Computed values

According to r²SCAN+rVV10, Rb3OBr [Pm-3m] has a ΔH_f of -1.46 eV atom⁻¹.

At the r2SCAN level, Zr2Mo4C3As3 [C2/c] shows a ΔH_f of -0.50 eV atom⁻¹.

At the r2SCAN level, Y5Sb3F [P63/mcm] shows a ΔH_f of -1.53 eV atom⁻¹.

According to r2SCAN, YMn2Pd8 [C2/m] has a ΔH_f of -0.53 eV atom⁻¹.

According to r2SCAN, Ni8Ge2Sb [C2/m] has a ΔH_f of -0.15 eV atom⁻¹.

At the r²SCAN+rVV10 level, C18H13Br [P-1] shows a ΔH_f of 0.02 eV atom⁻¹.

At the r2SCAN level, Sr3La [P63/mmc] shows a ΔH_f of 0.10 eV atom⁻¹.

According to r²SCAN+rVV10, Tl2Sn3S6 [C2/m] has a ΔH_f of -0.46 eV atom⁻¹.

According to r2SCAN, SrCaHf2O6 [Pmc21] has a ΔH_f of -3.64 eV atom⁻¹.

According to r²SCAN+U, Ba4SrFe5O15 [P4/mmm] has a ΔH_f of -2.17 eV atom⁻¹.

At the r²SCAN+rVV10 level, C11H13BrO3 [C2] shows a ΔH_f of -0.27 eV atom⁻¹.

According to r²SCAN+rVV10, C19H12F5NO2S [P-1] has a ΔH_f of -0.33 eV atom⁻¹.

At the r²SCAN+rVV10 level, Ag2CuIBr2 [Cmc21] shows a ΔH_f of -0.30 eV atom⁻¹.

At the r2SCAN level, Tb(HCO2)3 [R3m] shows a ΔH_f of -1.55 eV atom⁻¹.

At the r²SCAN+rVV10 level, SrAg2MgCl6 [R3] shows a ΔH_f of -1.76 eV atom⁻¹.

According to r2SCAN, Mg4Rh7Ge6 [Im-3m] has a ΔH_f of -0.59 eV atom⁻¹.